Crystal; System; Functional; Remark; Result
gaseous TeH(tBu); name: (tert-butyl)hydridotellurium; CCSD(T)//ωB97X-D3(BJ); not checked against measurements; "vertical ionization energy 8.09 eV; adiabatic ionization energy 8.03 eV; adiabatic electron affinity (the anion is in loosely held pieces) 0.20 eV; anion vertical detachment energy (the anion is in loosely held pieces) 2.19 eV"
gaseous SiMe2(OSiH3); name: dimethyl(siloxo)silicon; r²SCAN-D4//ωB97X-D3(BJ); not checked against measurements; "vertical ionization energy 7.45 eV; adiabatic ionization energy 6.20 eV; vertical electron affinity 0.34 eV; adiabatic electron affinity 1.02 eV; anion vertical detachment energy 1.68 eV"
gaseous tBuCl; name: tert-butyl chloride; r²SCAN-D4//ωB97X-D3(BJ); this method's mean absolute error is over its lab check's limit; vertical ionization energy 10.34 eV
gaseous HfCl(NH2)2; name: diamidochlorohafnium; ωB97M-V//ωB97X-D3(BJ); not checked against measurements; "vertical ionization energy 6.60 eV; adiabatic ionization energy 6.42 eV; vertical electron affinity 0.39 eV; adiabatic electron affinity 0.55 eV; anion vertical detachment energy 0.66 eV"
gaseous GaH(NH2); name: amidohydridogallium; PBE0-D3(BJ)//ωB97X-D3(BJ); not checked against measurements; "vertical ionization energy 8.03 eV; adiabatic ionization energy 6.81 eV; vertical electron affinity 0.69 eV; adiabatic electron affinity 1.12 eV; anion vertical detachment energy 1.45 eV"
gaseous In(allyl)3; name: tris(allyl)indium; ωB97M-V//ωB97X-D3(BJ); not checked against measurements; "vertical ionization energy 7.84 eV; adiabatic ionization energy 7.02 eV; vertical electron affinity 0.10 eV; adiabatic electron affinity 0.99 eV; anion vertical detachment energy 1.58 eV"
gaseous GeMe3(OH); name: hydroxytrimethylgermane; PBE0-D3(BJ)//ωB97X-D3(BJ); not checked against measurements; "vertical ionization energy 9.64 eV; adiabatic ionization energy 9.01 eV"
gaseous WClBr; name: bromochlorotungsten; CCSD(T)//ωB97X-D3(BJ); "not checked against measurements; a ground state's spin is unsure"; "vertical ionization energy 8.11 eV; adiabatic ionization energy 7.91 eV; vertical electron affinity 1.86 eV"
gaseous ReF5; name: rhenium pentafluoride; r²SCAN-D4//ωB97X-D3(BJ); not checked against measurements; "vertical ionization energy 10.17 eV; adiabatic ionization energy 9.87 eV; vertical electron affinity 1.77 eV; adiabatic electron affinity 3.01 eV; anion vertical detachment energy 3.63 eV"
gaseous TiF4(NMe3); name: tetrafluoro(trimethylamine)titanium; ωB97M-V//ωB97X-D3(BJ); not checked against measurements; "vertical ionization energy 10.64 eV; adiabatic ionization energy (the cation is in loosely held pieces) 8.53 eV; vertical electron affinity 0.35 eV; adiabatic electron affinity 1.29 eV; anion vertical detachment energy 2.10 eV"
gaseous Ni(CO)2(PMe3); name: dicarbonyl(trimethylphosphine)nickel; r²SCAN-D4//ωB97X-D3(BJ); "not checked against measurements; the double hybrid and the other functionals disagree"; "vertical ionization energy 7.56 eV; adiabatic ionization energy 7.20 eV; vertical electron affinity 0.44 eV; adiabatic electron affinity 0.69 eV; anion vertical detachment energy 0.75 eV"
gaseous HfCl3(NHtBu); name: (tert-butylamido)trichlorohafnium; PBE0-D3(BJ)//ωB97X-D3(BJ); not checked against measurements; "vertical ionization energy 9.12 eV; adiabatic ionization energy 8.62 eV; vertical electron affinity 0.17 eV; adiabatic electron affinity 0.57 eV; anion vertical detachment energy 1.72 eV"
gaseous SnCl(NMe2); name: chloro(dimethylamido)tin; ωB97M-V//ωB97X-D3(BJ); not checked against measurements; "vertical ionization energy 8.43 eV; vertical electron affinity 0.53 eV; adiabatic electron affinity 0.88 eV; anion vertical detachment energy 1.48 eV"
gaseous GeMe3I; name: iodotrimethylgermane; r²SCAN-D4//ωB97X-D3(BJ); not checked against measurements; "vertical ionization energy 8.79 eV; adiabatic ionization energy 8.62 eV; adiabatic electron affinity (the anion is in loosely held pieces) 0.23 eV"
gaseous CH2C≡CH; name: propargyl radical; r²SCAN-D4//ωB97X-D3(BJ); not checked against measurements; "vertical ionization energy 8.84 eV; vertical electron affinity 0.49 eV; anion vertical detachment energy 1.31 eV"
gaseous TeH(NHMe); name: hydrido(methylamido)tellurium; ωB97M-V//ωB97X-D3(BJ); not checked against measurements; "vertical ionization energy 8.51 eV; adiabatic ionization energy 7.80 eV; adiabatic electron affinity (the anion is in loosely held pieces) 0.52 eV; anion vertical detachment energy (the anion is in loosely held pieces) 2.34 eV"